DFT results

When a lone C ad-atom on Mo(100) is calculated with PBEsol (remark: the same calculation in r2SCAN+rVV10 missed its lab check on barriers; probably depends on the cell's size), the E$_d$ (hopping, easiest direction) is 1.851 eV and the activation energy for surface diffusion by hopping, second-lowest-barrier direction is 1.874 eV.

When a single Co adatom on Cu(100) with a quarter monolayer of C is calculated with r2SCAN+rVV10 (remark: not checked against measurements; the added element's arrangement is assumed), the E$_d$ (hopping, easiest direction) is 0.243 eV.

We ran PBEsol on a single Si adatom on Si(100)-(2×1), with one H on each dimer atom (remark: the same calculation in r2SCAN+rVV10 missed its lab check on barriers; the adatom is metastable, as it's lower once it enters or rearranges the surface; it may sink or react before it hops; it has partly or wholly broken a bond of the surface) and found that its E$_d$ (hopping, easiest direction) is 0.833 eV and its activation energy for surface diffusion by hopping, second-lowest-barrier direction is 0.933 eV.

When a single Fe adatom on Ir(111) is calculated with r2SCAN+rVV10 (remark: this method missed its lab check on barriers), the E$_d$ (hopping, easiest direction) is 0.251 eV.

We ran r2SCAN+rVV10 on a single Ga adatom on monolayer WS2 (remark: this method missed its lab check on barriers) and found that its E$_d$ (hopping, easiest direction) is 0.117 eV.

We ran r2SCAN+rVV10 on a lone W ad-atom on Ta(100) (remark: this method missed its lab check on barriers) and found that its E$_d$ (hopping, easiest direction) is 1.500 eV and its exchange diffusion barrier with a surface atom is 2.092 eV.

When a lone Si ad-atom on Au(100) is calculated with r2SCAN+rVV10 (remark: this method missed its lab check on barriers), the E$_d$ (hopping, easiest direction) is 1.063 eV.

We ran r2SCAN+rVV10 on an adsorbed Re monomer on graphene (remark: this method missed its lab check on barriers; functionals disagree on its spin) and found that its E$_d$ (hopping, easiest direction) is 0.000 eV.

When a single W adatom on Al(111) under 1.5% of biaxial compression is calculated with r2SCAN+rVV10 (remark: not checked against measurements; the adatom is metastable, as it's lower once it enters or rearranges the surface), the E$_d$ (hopping, easiest direction) is 0.121 eV and the exchange diffusion barrier with a surface atom is 0.551 eV.

We ran rev-vdW-DF2 on a single Ag adatom on monolayer MoS2 under 3% of biaxial tension (remark: the same calculation in r2SCAN+rVV10 missed its lab check on barriers) and found that its E$_d$ (hopping, easiest direction) is 0.061 eV.

When Pd on 1L 1T-SnS$_2$ (one adsorbed atom) is calculated with rev-vdW-DF2 (remark: the same calculation in r2SCAN+rVV10 missed its lab check on barriers), the E$_d$ (hopping, easiest direction) is 0.912 eV.

We ran rev-vdW-DF2 on a single Ti adatom on θ-TaN(0001), with a full layer of NH in the places of the next N (remark: the same calculation in r2SCAN+rVV10 missed its lab check on barriers; it has partly or wholly broken a bond of the surface; an idealized termination) and found that its E$_d$ (hopping, easiest direction) is 1.641 eV.